When an adsorbed Hf monomer on ML 1T-HfS₂ is calculated with transition-state theory on r2SCAN+rVV10 (remark: this method missed its lab check on barriers; may depend on the cell and k-mesh; assumes that the spin changes freely along the path), the Γ_hop per path in the easiest direction at 25 °C is 0.045 s⁻¹, the Γ_hop per path in the easiest direction at 100 °C is 28 s⁻¹, the Γ_hop per path in the easiest direction at 250 °C is 43000 s⁻¹ and the Γ_hop per path in the easiest direction at 400 °C is 2.5e+06 s⁻¹.